With r2SCAN+rVV10, we obtain for the etch step (*O)3ZrF + H2O(g) → (*O)2ZrF(OH)···*OH (H2O adding across the Zr-O back bond; Zr in place of the reacting Si atom) on α-cristobalite SiO₂(101) at a single-silanol coverage of 4.9 groups/nm² (simulation box with 1.63 nm² in-plane area) an outward supercell dipole with surface-bound products minus that of the starting surface of 0.08 e Å.